Calculated properties

With DFT (PBE), we obtain for rhombohedral trisodium thioantimonite (R3m, #160) a ΔE_f of -0.80 eV per atom.
Calculations on CoSn(BO3)2 (R-3) with r2SCAN+rVV10 yield a ΔE_f of -2.15 eV per atom.